{"formula": "dried amorphous SiO2 surface with strained, exposed Si and a free OH density of 1.4 nm⁻²", "case": "O atom (bonded to C, and to Si of the surface) of intact adsorbed MeCHO, coverage 0.69 per nm²", "xc": "r2SCAN on r2SCAN+rVV10 geometries", "remark": "one small patch, and a learned potential made the glass; the surface is metastable, as it has a lower form; at best metastable, as a reacted form is lower; less sure, as electrons probably drifted into a level that the hole pulls down", "QTAIM charge of O in the presence of the core hole, including the hole's charge [e]": -0.75, "Bader electrons gained by the adsorbate upon core-hole creation (overestimates the charge transfer)": 0.26}